Computed values

When PbLa$_{4}$Ti$_{4}$O$_{15}$ (P$\bar{3}$c1) is calculated with PBEsol, the bulk modulus B is 170 GPa.